Calculated properties

We ran DFT (PBEsol) on the band of the Ga-O stretch of OH bonded to Ga (mixed with the bend of OH bonded to two Zn; the lower in wavenumber of 2 such; 2 modes per cell) at the reacting site before the step O-H* + AlMe3 → O-AlMe2* + CH4 on amorphous InGaZnO₄ with 6.9 OH/nm² (in-plane cell area of 1.2 nm²) (remark: such values missed their lab check in r2SCAN+rVV10; one small patch, and a learned potential made the glass) and found that its intensity-weighted band center in the harmonic approximation is 615 cm^-1.
We ran r2SCAN meta-GGA on the hydrogen–hydrogen complex (Hᵢ–Hᵢ) in α-quartz germania in P3₁21, No. 152 (charge 0, C2 symmetry, local vibrational mode: the 5th highest of 5, a hindered rotation of H2, far from harmonic, in a phonon gap) (remark: its lab check passed, but had no case like this) and found that its harmonic frequency ω is 357 cm^-1.